Simulation summary

* Si(001) surface covered with Si₄O₅N₂, Si dangling bond (backed by three Si, a centre of the Pb family) near the interface, 0.9 Å into the Si from interface 1, total charge +1, reaction: Si-H → bare Si + H in a nearby bond: HSE06 (remark: one path at one site in one model; this method missed its lab check) energy of the transition state relative to the neutral passivated site alone and a hole at the valence edge of Si 2.10 eV